AlB2N3 (P6_3/mcm, no. 193), sheet, 3 monolayers by r2SCAN+rVV10 → energy of cleavage 0.31 J m⁻²